Simulation summary

At the rev-vdW-DF2 level, ZnCl on Mo(110) (remark: some starts fell apart, so it may be short-lived) shows a shortest bond from adsorbate Zn to surface Mo of 2.63 Å, a shortest bond from adsorbate Cl to surface Mo of 2.51 Å and a Zn-Cl bond length within the adsorbate of 2.42 Å.